Simulation summary

At the PBEsol ΔSCF on r²SCAN+rVV10 geometries level, a C atom (in C16H40N4Ta, which has no bond to the surface; bonded to 2 H, N and C; one of 6 alike) of reacted Ta(NtBu)(NEt2)3 (turned into C16H40N4Ta (with H from the slab, with no bond to the surface)) on H/Ru(0001) (1 ML, fcc hollow) (0.63 nm⁻² coverage) (remark: not checked against measurements; other products may be lower; the hole is probably overscreened in this small cell; a charge-transfer final state, so the main line may lie higher) shows a core-level C 1s binding-energy shift (relative to C bonded to 2 H, N and C in gaseous Ta(NtBu)(NEt2)3, a mean over 6 such atoms, after adding the adsorbate-free surface's work function) of 1.11 eV.
At the r²SCAN ΔSCF on r²SCAN+rVV10 geometries level, a C atom (in C10H10Ni; bonded to H and 2 C, and to C of the surface) of reacted NiCp2 (turned into C11H13Ni (with CH3 from the slab, on Si)) on silylated SiO2 (α-cristobalite, (101) face) with 2.4 –OSi(CH₃)₃ and 2.4 residual OH per nm² (0.61 nm⁻² coverage) (remark: not checked against measurements; one of several forms of this termination; other products may be lower) shows a C 1s XPS peak shift in binding energy, referenced to C with 4 bonded H neighbours in CH4 vapour of -1.34 eV, a C 1s BE shift, initial-state part (reference: C bonded to 4 H in gas-phase CH4) of 0.76 eV and a screening term in ΔEB(C 1s) relative to C bound to 4 H in CH4(g) of -2.10 eV.
According to PBEsol ΔSCF on r²SCAN+rVV10 geometries, a C atom (bonded to 3 H and Si; one of 3 alike) of intact adsorbed SiHMe3 on surface-hydroxylated m-ZrO2(-111) (4.5 OH_br/nm²) (0.75 nm⁻² coverage) (remark: not checked against measurements) has a core-level C 1s binding-energy shift (relative to C bonded to 3 H and Si in gaseous SiHMe3) of -0.62 eV.
At the r²SCAN ΔSCF on r²SCAN+rVV10 geometries level, a C atom (bonded to H and 2 C, and to Mo of the surface; C-C 1.43 to 1.45 Å, C-surface Mo 2.20 Å; one of 2 alike) of intact adsorbed SiPh(OMe)3 on clean Mo(110) (0.65 nm⁻² coverage) (remark: not checked against measurements) shows a core-level C 1s binding-energy shift (relative to C bonded to H and 2 C in gaseous SiPh(OMe)3, C-C 1.39 Å, the lower in binding energy of 2 such, after adding the adsorbate-free surface's work function) of -1.56 eV, an initial-state part of the C 1s shift (relative to C bonded to H and 2 C in gaseous SiPh(OMe)3, C-C 1.39 Å, the lower in binding energy of 2 such, after adding the adsorbate-free surface's work function) of 1.20 eV and a final-state (screening) part of the C 1s shift (relative to C bonded to H and 2 C in gaseous SiPh(OMe)3, C-C 1.39 Å, the lower in binding energy of 2 such, after adding the adsorbate-free surface's work function) of -2.76 eV.
According to PBEsol ΔSCF on r²SCAN+rVV10 geometries, a C atom (bonded to 3 H and N; one of 8 alike) of intact adsorbed Hf(NMe2)4 on β-Ga2O3 (010) surface without adsorbates (0.73 nm⁻² coverage) (remark: not checked against measurements; the surface is metastable, as it has a lower form; partly dissociated, with a bond stretched by over 18%; a bond of the surface opens) has a carbon 1s core-electron binding-energy shift relative to C bonded to 3 H and N in gaseous Hf(NMe2)4, averaged over 8 such atoms of 0.46 eV.
At the PBEsol ΔSCF on r²SCAN+rVV10 geometries level, a C atom (in a molecule with no bond to the surface; bonded to 3 H and Si; one of 6 alike) of intact adsorbed SiMe3(NHSiMe3) on a-HfO2 with OH coverage of 6.7 nm⁻² (0.84 nm⁻² coverage) (remark: not checked against measurements; one small patch, and a learned potential made the glass) shows a core-level C 1s binding-energy shift (relative to C bonded to 3 H and Si in gaseous SiMe3(NHSiMe3)) of -0.91 eV.
According to PBEsol ΔSCF on r²SCAN+rVV10 geometries, a C atom (bonded to 3 C; 3.8 Å above the adsorbate-free surface's top heavy atom) of intact adsorbed Mg(EtCp)2 on hydroxylated α-Al2O3(0001) surface with 15.3 bridging OH groups per nm² (0.73 nm⁻² coverage) (remark: not checked against measurements; partly dissociated, with a bond stretched by over 18%) has a core-level C 1s binding-energy shift (relative to C bonded to 3 C and Mg in gaseous Mg(EtCp)2) of -3.07 eV.
At the r²SCAN ΔSCF on r²SCAN+rVV10 geometries level, a C atom (in CH2O; bonded to 2 H and O, and to Si of the surface) of reacted HCHO (inserted into a surface Si-Si bond) on Cl-terminated Si(100)-(2×1) (one Cl per dimer atom) (0.85 nm⁻² coverage) (remark: not checked against measurements; other products may be lower) shows a ΔEB(C 1s) relative to gaseous HCHO (reference C bound to 2 H and O) of -3.71 eV, a ground-state (initial-state) contribution to the C 1s CLS relative to C bonded to 2 H and O in gas-phase HCHO of -0.36 eV and a ΔEFS for C 1s relative to C bonded to 2 H and O in gaseous HCHO of -3.35 eV.
At the HSE06 ΔSCF level, a C atom (bonded to 4 Si at 1.77 to 1.87 Å; 2.8 Å from the defect's centre; 1.6 Å into the 4H-SiC from the interface at the Si face (0001) of 4H-SiC) at interstitial H (charge +1; 1.1 Å into the amorphous SiO2 from the interface at the Si face (0001) of 4H-SiC) in a stack of SiO2 on the polar faces of 4H-SiC (remark: atoms' shifts narrowly missed their lab check; one small model of the interface) shows a C 1s binding energy shift with respect to the same atom without the defect of 1.61 eV.
At the RPBE ΔSCF on r²SCAN+rVV10 geometries level, a C atom (bonded to F and 2 C, and to Ta of the surface) of intact adsorbed hexafluorobutadiene on clean, distorted cubic TaN(100) surface (0.65 nm⁻² coverage) (remark: not checked against measurements; the thin slab distorts; the surface is metastable, as it has a lower form; the slab is probably too thin, so it may be 0.4 eV off; at best metastable, as a reacted form is lower) shows a core-level C 1s binding-energy shift (relative to C bonded to 2 C and F in gaseous C4F6, after adding the adsorbate-free surface's work function) of -3.92 eV.
According to PBEsol ΔSCF on r²SCAN+rVV10 geometries, a C atom (in C5H4; bonded to H and 2 C, and to Ir of the surface; C-C 1.48 to 1.49 Å, C-surface Ir 2.08 Å; one of 2 alike) of the adsorbed product of the step C5H5* → C5H4* + H* (earlier: Cp is adsorbed alone) on clean Ir(111) (0.98 nm⁻² coverage) (remark: not checked against measurements; the product may have lower forms) has a core-level C 1s binding-energy shift (relative to C bonded to H and 2 C in gaseous CpH, C-C 1.35 to 1.46 Å, after adding the adsorbate-free surface's work function) of -0.78 eV.